First-principles data

[GGA-PBEsol] MoMn2Co (space group Fm-3m, No. 225), neutral cobalt-on-manganese antisite defect (Co(Mn)), supercell of 32 atoms (remark: doubtful): density of states within about 0.4 eV of the Fermi level = 0.771 states/eV per atom, spin polarisation near the Fermi level = -6.33 %, net spin moment of the cell = 38.21 μB, largest spin moment on one atom = 2.071 μB
[GGA-PBEsol] Cu5ZnO8 (space group F-43m, No. 216), neutral zinc-on-copper antisite defect (Zn(Cu)) (6-fold site), supercell of 28 atoms (remark: doubtful): density of states within about 0.4 eV of the Fermi level = 0.647 states/eV per atom, spin polarisation near the Fermi level = 3.99 %, net spin moment of the cell = 2.344 μB, largest spin moment on one atom = 0.704 μB
[DFT-LDA] Ta2Nb3CN4 (space group P-6m2, No. 187), vanadium substitutional on niobium (site 2 of 2), 1-in-12 replacement: density of states within about 0.4 eV of the Fermi level = 0.327 states/eV per atom
[r²SCAN] Mg2IrAl3 (space group P63/mmc): density of states within about 0.4 eV of the Fermi level = 0.371 states/eV per atom
[r²SCAN] Sn5Te6 (space group C2/m, No. 12), selenium substitutional on tellurium (Se(Te)) (site 1 of 2), 1-in-18 replacement: density of states within about 0.4 eV of the Fermi level = 0.469 states/eV per atom
[HISS] Au7In6Sb2 (space group P-3m1, No. 164): density of states within about 0.4 eV of the Fermi level = 0.329 states/eV per atom
[BLYP] TiAg2F8 (space group P-3m1, No. 164): density of states within about 0.4 eV of the Fermi level = 0.472 states/eV per atom
[GGA-PBEsol] MoRu4Co3 (space group Cmm2, No. 35), tantalum substitutional on molybdenum (Ta(Mo)), 1-in-4 replacement: density of states within about 0.4 eV of the Fermi level = 1.152 states/eV per atom, spin polarisation near the Fermi level = 0.67 %, net spin moment of the cell = 5.994 μB, largest spin moment on one atom = 0.641 μB
[HISS] Y3Au7Ga4 (space group P-1): density of states within about 0.4 eV of the Fermi level = 0.374 states/eV per atom
[r²SCAN+rVV10] NiCu2Al (space group I4/mmm, No. 139), germanium substitutional on aluminum (Ge(Al)), 11.1% Ge doping: density of states within about 0.4 eV of the Fermi level = 0.411 states/eV per atom
[r²SCAN] RuCu4Al10 (space group I4/mmm, No. 139), germanium substitutional on aluminum (Ge(Al)) (site 1 of 3), 1-in-20 replacement: density of states within about 0.4 eV of the Fermi level = 0.344 states/eV per atom
[AM05] Sn4Si4C3Ge5 (space group P1): density of states within about 0.4 eV of the Fermi level = 0.114 states/eV per atom